MgZrIrRh (space group F-43m, No. 216) (cell parameters taken from MgTiIrRh) was studied in DFT-r2SCAN, where its ρ(300 K) equals 6.3 μΩ-cm. Au5AgGa (space group P4/mmm, No. 123) was studied in DFT-r2SCAN, where its ρ(300 K) equals 7.6 μΩ-cm.